{"compound": "Ta6CoGa2", "space_group": "P-62m", "method": "r²SCAN", "DOS at E_F [per eV per atom]": 0.52}
{"compound": "CaCF", "space_group": "C2/m", "method": "r²SCAN", "atomic volume [Å³ per atom]": 15}
{"compound": "cubic PbVO3", "space_group": "Pm-3m", "method": "HSE", "calculated smallest valence-to-conduction band separation at the same k-point [eV]": 2.12}
{"compound": "MnZn6Ga", "space_group": "Amm2", "method": "r²SCAN", "atomic volume [Å³ per atom]": 14}
{"compound": "Rb2BaCdBi2", "space_group": "Pmc2_1", "method": "r2SCAN+rVV10", "nearest-neighbour Cd–Bi distance [Å]": 3.07, "nearest-neighbour Rb–Bi distance [Å]": 3.53, "nearest-neighbour Ba–Bi distance [Å]": 3.54}
{"compound": "ludwigite-type MgFe2O2(BO3)", "method": "HSE", "calculated smallest valence-to-conduction band separation at the same k-point [eV]": 1.72}
{"compound": "Ti12AlSn3", "space_group": "Pmmm", "method": "r²SCAN", "ρλ figure of merit along the worst transport axis [×10⁻¹⁶ Ω m²]": 24.2, "spin polarization of the current [%]": 36}
{"compound": "Ti2ZnN MAX phase", "method": "r²SCAN", "optical dielectric constant (real part, 633 nm)": -0.20, "imaginary permittivity ε″ at 633 nm": 18}